Q: What does r2SCAN+rVV10 give for the reaction C6H9* + H2O → BuCCH + OH* at a full inhibitor layer of 1-hexyne (bound by BuCCH + OH* → C6H9* + H2O; 5.0 per nm²) on amorphous HfO2 with 6.7 OH per 100 Å² of surface (1.19 nm² of surface per supercell) (remark: one patch of a glass that a learned potential made; other bonds change too; the reference surface relaxed to a lower form)?
A: The QTAIM charge of the reacting Hf atom at the transition state is 2.72 e, the QTAIM charge of the reacting C atom at the transition state is -0.09 e, the QTAIM charge of the reacting O atom at the transition state is -1.23 e and the QTAIM charge of the reacting H atom at the transition state is 0.45 e.

Q: What does transition-state theory on optB88-vdW//r2SCAN+rVV10 give for the reaction [C4H9S]* + TiI4 → I* + [C4H9S]TiI3* at a full inhibitor layer of butanethiol (bound by BuSH → C4H9S* + ½ H2; 5.6 per nm²), less one molecule per cell, on bare TiN(100) surface (supercell area 1.78 nm², p_gas = 10 Pa) (remark: not checked against measurements; from a constrained structure, not a true saddle; the reference layer relaxed to a lower form; the top is only an upper limit; the top may be a constrained point on the way into the layer; the top of the way in, as none of the reaction's own was located; with estimated vibrations)?
A: The lg(k/s⁻¹) for the reaction starting from the adsorbed state, 400 °C is -7.0.

Q: What does r2SCAN+rVV10 give for the reaction [C4H9S]* + MoCl5 → Cl* + [C4H9S]MoCl4 at a full inhibitor layer of butanethiol (bound by BuSH → C4H9S* + ½ H2; 5.3 per nm²) on (2×1)-O/W(110) with 1/2 ML of O at 3-fold sites (1.70 nm² of surface per supercell) (remark: not checked against measurements)?
A: The energy of the adsorbed products relative to the separated reactants is -1.63 eV and the ΔE_rxn (separated reactants → separated products) is 0.01 eV.

Q: What does rev-vdW-DF2//r2SCAN+rVV10 give for the reaction Ru(PhEt)(Et-chd) → Ru(PhEt)* + Et-chd* (Ru(PhEt)(Et-chd) = (1-ethyl-1,4-cyclohexadiene)(ethylbenzene)ruthenium) at a full inhibitor layer of butanethiol (bound by BuSH → C4H9S* + ½ H2; 6.1 per nm²), less one molecule per cell, on clean Cu(111) (1.48 nm² of surface per supercell) (remark: not checked against measurements; a surface atom is drawn up, over an unknown barrier; from a constrained structure, not a true saddle; its electronic state is in doubt; the inhibitors move aside, over an unknown barrier)?
A: The transition-state energy relative to the separated reactants is 3.50 eV, the ETS − EIS, with the adsorbed state as initial state (IS) is 4.10 eV and the shift of the transition-state energy by the inhibitor, inhibited less uninhibited surface, each at its best site is 3.29 eV.

Q: What does transition-state theory on r2SCAN+rVV10 give for bis(ethylcyclopentadienyl)ruthenium adsorbed on a full inhibitor layer of aniline (bound by aniline → C6H6N* + ½ H2; 4.0 per nm²), less one molecule per cell, on 0.25 ML O(hcp)/Ru(0001) in the (2×2) phase (supercell area 1.76 nm², p_gas = 10 Pa) (remark: not checked against measurements; with estimated vibrations)?
A: The log10 of the fractional coverage of physisorbed or chemisorbed intact molecules in equilibrium with the gas at 250 °C, not counting reactions is -6.8.

Task: estimate the transition-state theory on optB88-vdW//r2SCAN+rVV10 result for the reaction O-H* + CoCp(CO)2 → O-Co(CO)2* + CpH (CoCp(CO)2 = dicarbonyl(cyclopentadienyl)cobalt) at a full inhibitor layer of (dimethylamino)trimethylsilane (bound by SiMe3(NMe2) + H* → SiC3H9* + C2H7N; 2.8 per nm²), less one molecule per cell, on amorphous SiO2 with 4.1 OH per nm² (1.45 nm² cell, gas at 10 Pa) (remark: not checked against measurements; one patch of a glass that a learned potential made; the slab has a lower form; with estimated vibrations).
Answer: log10 of net reaction events per site per second at 150 °C, disregarding competing reactions -16.3, log10 of net reaction events per site per second at 250 °C, disregarding competing reactions -13.3 and log10 of net reaction events per site per second at 350 °C, disregarding competing reactions -11.2

Q: What does transition-state theory on optB88-vdW//r2SCAN+rVV10 give for the reaction O-H* + Mo(cht)(CO)3 → O-Mo(CO)3(cht·H)* (Mo(cht)(CO)3 = tricarbonyl(cycloheptatriene)molybdenum) on wurtzite CoO(0001) with 5.7 bridging OH per nm² (a model of cobalt's native oxide) (1.40 nm² cell, gas at 10 Pa) (remark: r2SCAN+rVV10 missed its lab check on sticking probabilities; includes a rearrangement of the surface; the adsorbed molecule has a nearly broken bond; the product can fall back, so it assumes a further step that takes 1 s; this method nearly closes the oxide's gap; with estimated vibrations)?
A: The log10 of net reaction events per site per second at 150 °C, disregarding competing reactions is -9.4, the log10 of net reaction events per site per second at 250 °C, disregarding competing reactions is -8.4, the log10 of net reaction events per site per second at 350 °C, disregarding competing reactions is -9.3 and the log10 of net reaction events per site per second at 450 °C, disregarding competing reactions is -10.0.